Simulation summary

compound & space group & system & method & remark & result \\
\hline
Ni$_2$W$_3$N & P4$_1$32 & cell and coordinates from the r²SCAN meta-GGA & LAK & - & v$_F$ (Fermi-surface average) 1.86 ×10⁵ m/s \\
rutile cell of 8 TiO$_2$ formula units with substitution of 1 Al for Ti and 1 F for O & - & lowest-energy configuration found, (110) film under 0% biaxial strain, space group Cm, ideal rutile axes with a ≤ b & PBEsol & not checked against measurements & unit cell parameter a 4.583 Å; cell parameter along the b axis 4.583 Å; c 2.935 Å; V per formula unit 30.81 Å³; maximum lattice angle deviation from 90° 1.0 degrees \\
gas-phase dissociative ionization e⁻ + IrMeCl → IrMe⁺ + Cl + 2 e⁻ & - & - & ωB97M-V//ωB97X-D3(BJ) & not checked against measurements; a ground state's spin is unsure & thermochemical reaction threshold ΔE(0 K) 11.65 eV \\
Pd2Si & P-62m & randomly placed interstitial O atoms, 5.8 per 100 lattice sites, atoms at rest, averaged over directions & LDA + Kubo-Greenwood on PBEsol geometries & not checked against measurements; part may come from the host's own distortion; many defects may have changed form on relaxing; a cell changed shape, which a film might not allow & residual electrical resistivity 144 μΩ-cm; ρ$_{res}$/c (c = defect concentration) 25 μΩ cm per % of sites \\
the reaction BO* → B* + O* on Al-terminated RuAl(100) & - & - & r2SCAN+rVV10//rev-vdW-DF2 & the same calculation in rev-vdW-DF2 missed its lab check & forward activation barrier from the adsorbed reactant 2.17 eV \\
Mo-substituted orthorhombic Pca2_1 ZrO$_2$ (Mo on 6.25% of cation sites) compensated by vacancies on 3.12% of cation sites & - & relaxed lattice parameters and positions (zero stress), one Zr$_{29}$Mo$_2$O$_{64}$ SQS, no configurational averaging & LDA & not checked against measurements & a lattice parameter 5.214 Å; unit-cell edge b 4.992 Å; lattice parameter c 5.014 Å \\
gas-phase reaction PbH2 → PbH + H & - & - & a collision-limit estimate on r2SCAN-D4//PBE0-D3(BJ) & not checked against measurements; spin-orbit coupling is treated only roughly & maximum possible log10 k∞ at 200 °C, k∞ in s⁻¹ -6.9; maximum possible log10 k∞ at 300 °C, k∞ in s⁻¹ -3.0; maximum possible log10 k∞ at 400 °C, k∞ in s⁻¹ -0.2 \\
gas-phase ion-pair formation e⁻ + InMe2(SMe) → InMe2⁺ + SMe⁻ + e⁻ & - & - & PBE0-D3(BJ)//ωB97X-D3(BJ) & not checked against measurements & thermochemical reaction threshold ΔE(0 K) 7.18 eV \\
MgF$_2$(110) surface & - & ligand transfer F* + Al(CH3)3 → CH3* + AlF(CH3)2, which hands CH3 to a top Mg atom (originally bonded to 5 F), 1.58 nm² supercell & RPBE//r2SCAN+rVV10 & not checked against measurements & binding energy of the reactant on the surface before reaction (negative if bound) -0.03 eV; ΔE$_r$ from isolated reactants to desorbed products 1.51 eV \\
monoclinic HfO2 & P21/c & interstitial N, charge 0, spin 1/2, about C1 symmetry, nucleus: Hf with 7 O at 2.07 to 2.30 Å and 1 N at 2.21 Å, 2.21 Å from the atom with the most spin & r2SCAN on HSE06 geometries & - & spin density integrated over the atom's Voronoi cell -0.008 electrons \\
surface reaction chain-C6(ads) → 2 CCC(ads) on Ir(111) & - & chain-C6: a chain of bare carbon atoms & harmonic transition-state theory on optB88-vdW//rev-vdW-DF2 & the same calculation in rev-vdW-DF2 missed its lab check on barriers & log₁₀ of the forward rate constant k$_f$ (s⁻¹) at 200 °C -11.6; log₁₀ of the forward rate constant k$_f$ (s⁻¹) at 300 °C -7.4; log₁₀ of the forward rate constant k$_f$ (s⁻¹) at 400 °C -4.3; log10 k$_b$ (s⁻¹ per site, unit coverages) at 300 °C 1.4 \\
Mn diffusion along the coincidence interface of Cu(111) with N-terminated TiN(111) & - & matched at 4:3 surface cells, rotated by 30°, TiN strained by -2.4% and -2.4% & r²SCAN & this method missed its lab check; an idealized interface & segregation energy from the Cu lattice interior, most stable bulk site as reference (negative = stable segregation) -0.72 eV \\